Simulation summary

At the PBEsol level, a cluster of 3 Sn atoms on the bare RuO2(110) surface (lowest form found, unreacted with the surface) (remark: the same calculation in r2SCAN+rVV10 missed its lab check; the program warned about an electronic state; the slab's magnetism may be an artefact) shows an average energy per atom needed to remove all atoms of the cluster from the surface to vacuum as free atoms of 4.02 eV.
At the r2SCAN+rVV10 level, a freestanding (100)-oriented ZrO2 thin film 6 cation layers thick, cut from the ferroelectric orthorhombic Pca2_1 phase (polar axis c, 1×2 cell, bare, doped with 1 Be for Zr and 1 O vacancy per 51 Å² cell, dopants in the second cation layer) (remark: not checked against measurements; the k-mesh can miss a band edge) shows a depth of the valence band maximum below the vacuum level of the face near the dopants of 7.83 eV, an ionization potential on the side away from the dopants of 7.58 eV, a depth of the conduction band minimum below the vacuum level of the face near the dopants of 3.82 eV, a depth of the conduction band minimum below the vacuum level of the far face of 3.57 eV and a computed band gap (counting any surface states) of 4.01 eV.
At the r2SCAN+rVV10//rev-vdW-DF2 level, the H2/Ir(100) adsorption system (remark: the same calculation in rev-vdW-DF2 missed its lab check on binding energies; some starts fell apart, so it may be short-lived) shows a harmonic Gibbs free energy of adsorption at 10 Pa and 200 °C of 0.64 eV, a harmonic Gibbs free energy of adsorption at 10 Pa and 300 °C of 0.77 eV and a harmonic Gibbs free energy of adsorption at 10 Pa and 400 °C of 0.90 eV.
At the optB88-vdW on rev-vdW-DF2 geometries level, an ordered monolayer of the carboxylic acid C11H5F17O2 (R-COOH → RCOO* + H*, R = 1H,1H,2H,2H-perfluorodecyl, H* on a surface anion) on bare Ga2O3(010) in its β phase (1.46 molecules per nm², 1 per cell) (remark: this kind of calculation missed its lab check; such changes were mostly too negative) shows a vacuum level shift ΔE_vac on coating, excluding band bending of -0.68 eV.
At the RPBE on rescaled r2SCAN geometries level, He_i in ScAl [Pm-3m] (most stable site, He next to 2 Sc, He taken from He gas) (remark: not checked against measurements) shows a solution energy E_sol excluding zero-point energy of 2.99 eV and a heat of solution with the ZPE correction calculated in r2SCAN of 3.09 eV.
At the r2SCAN+rVV10 level, an isolated slab with 6 metal-atom layers built from bulk P21/c ZrO2 in the (001) orientation (2×1 cell, bare, doped with 1 Al for Zr and 1 F for O per 54 Å² cell, dopants in the outermost cation layer) (remark: not checked against measurements) shows a d_min(Al–F) of 3.87 Å and a bond-vector change averaged over bonds far from the dopants of 0.01 Å.
At the ωB97M-V//r2SCAN+rVV10 level, the ligand transfer F* + Sn(acac)2 → acac* + SnF(acac), which hands acac to a top Sn atom (originally bonded to 6 F) on SnF4(001) (1.65 nm² cell) (remark: r2SCAN+rVV10 missed its lab check on barriers; a higher saddle may lie on the way; the saddle covers only a later part of the step) shows an Ea from the initial state of the path of 0.16 eV, a transition-state energy relative to the separated reactants of -1.64 eV and an overall activation barrier including product desorption (maximum energy increase from any state to a subsequent one) of 0.97 eV.
At the PBEsol on r2SCAN+rVV10 geometries level, an O vacancy at the 180° domain wall on (010) in polar orthorhombic (Pca2₁) HfO2 (with the tetragonal pattern kept and the polar layers in register, at +1% biaxial strain across the polar axis, charge 0, defect at (0.25, 0.75, 0.25) of the non-polar parent's cell, 3-fold O site, one defect per 53 Å² of wall) (remark: not checked against measurements) shows a domain-wall binding energy of the defect (positive = bound) of 0.063 eV and an absolute energy difference between the two domains of 0.001 eV.